Computed values

compound & space group & theory & density [g/cm³] & energy above competing phases [meV/atom] & cohesive energy [eV/atom] & states at Fermi level [per eV per atom] \\
\hline
scandium titanium oxide (ScTi$_{8}$O$_{6}$) & P$\bar{3}$m1 & DFT (r2SCAN) & 5.09 & 151 & 6.16 & 0.54 \\